ordered HgSe0.5Te0.5 (R3m, no. 160) | DFT-PBEsol | lowest optical-branch frequency at the BZ center (negative for an imaginary mode) 19.61 1/cm
LiCNi3 (Pm-3m, no. 221) | MACE-MPA-0 (machine-learned potential) | lowest optical-branch frequency at the BZ center (negative for an imaginary mode) 116.1 1/cm
2H-Si0.5Ge0.5, -2.25% [1-100] uniaxial strain | DFT-PBEsol | lowest optical-branch frequency at the BZ center (negative for an imaginary mode) 66.65 1/cm
ordered Cd0.5Hg0.5S0.5Se0.5 (R3m, no. 160) | DFT-PBE | lowest optical-branch frequency at the BZ center (negative for an imaginary mode) 27.73 1/cm
CsAu3PCl (P3m1) | PET-MAD-S 1.6+D3(BJ) (machine-learned potential) (remark: doubtful: it relaxed to a cell whose proportions differ from the given one's by over 8%) | lowest optical-branch frequency at the BZ center (negative for an imaginary mode) 32.41 1/cm
MoSeTe (R3m, no. 160), sheared by +1.5% between the [1-100] and [0001] axes | PBE+D3(BJ) | lowest optical-branch frequency at the BZ center (negative for an imaginary mode) 138.1 1/cm | mean clamped-ion dielectric constant 16.82 | long-wavelength index of refraction (isotropic average) 4.101
AgZn (P4/mmm, no. 123) | DFT-PBE | lowest optical-branch frequency at the BZ center (negative for an imaginary mode) 143.4 1/cm
In2BP2As (P3m1, no. 156) | DFT-PBEsol | lowest optical-branch frequency at the BZ center (negative for an imaginary mode) 39.65 1/cm